Simulation summary

## WTi$_2$SiC$_4$ [Pm, monoclinic], Ge$_\text{C}$ (next to 1 Si, 2 Ti and 1 W), 1 in 16
r2SCAN meta-GGA results
energy of substitution: 2.3 eV

## Cu6Zn [R-3], Hg substituting for Zn, 1 in 4
DFT (PBEsol) results
energy of substitution: 0.8 eV

## IrPt$_3$ [Pm-3m, cubic], Ni$_\text{Ir}$, 1 in 8
HSE06 hybrid DFT results
remark: doubtful: it includes the strain energy of another functional's geometry
energy of substitution: -0.4 eV

## NiAs-type titanium monoselenide, I$_\text{Se}$, 1 in 18
r2SCAN+SOC results
remark: doubtful: it includes the strain energy of another functional's geometry
energy of substitution: 2.4 eV

## delafossite PdCoO2 [R-3m], Ca substituting for Co, 1 in 7
r2SCAN meta-GGA results
energy of substitution: -1.4 eV

## Pd$_5$HgSe [P4/mmm, tetragonal], Te$_\text{Se}$, 1 in 4
r2SCAN+SOC results
remark: doubtful: it includes the strain energy of another functional's geometry
energy of substitution: -0.2 eV

## Zr$_3$IrGa$_5$ [P31m, trigonal], Sn$_\text{Ga}$ (12-fold site), 1 in 15
BEEF-vdW results
remark: doubtful: it includes the strain energy of another functional's geometry
energy of substitution: 0.9 eV

## CuAlSTe [I2$_1$2$_1$2$_1$, orthorhombic], As$_\text{S}$, 1 in 8
DFT (PBEsol) results
energy of substitution: 1.6 eV

## Ba2SrHf2O7 [I4/mmm], Ca substituting for Ba, 1 in 4
DFT (PBEsol) results
energy of substitution: 0.5 eV

## trigonal Pt3TeSSe4 [P3m1], Cl at the Se position (site 4 of 4), sublattice concentration 1/16
rVV10 results
energy of substitution: 0.2 eV

## palladium (Pd) [Fm-3m, cubic], Nb$_\text{Pd}$, 1 in 27
r2SCAN meta-GGA results
energy of substitution: -3.0 eV

## LaCuO$_3$ [R-3c, rhombohedral], Mo$_\text{Cu}$, 1 in 8
HSE06 hybrid DFT results
remark: doubtful: the cells may differ in a second way, such as a distortion that only some of them made, so their differences needn't come from the stated change
energy of substitution: -9.4 eV

## BTO (BaTiO$_3$) [C222$_1$, orthorhombic], Pd$_\text{Ti}$ (site 1 of 2), 1 in 6
DFT (PBEsol) results
remark: doubtful
energy of substitution: 8.4 eV

## hexagonal Ni$_3$Sn, Rh$_\text{Ni}$, 1 in 18
r2SCAN meta-GGA results
energy of substitution: -0.1 eV

## rutile titania, Y$_\text{Ti}$, 1 in 8
r2SCAN meta-GGA results
remark: doubtful
energy of substitution: 1.8 eV

## wurtzite indium(III) nitride, Se$_\text{In}$, 1 in 24
r2SCAN+D4 results
energy of substitution: 4.5 eV